[HSE06] orthorhombic Ta3N5: calculated direct band gap = 2.48 eV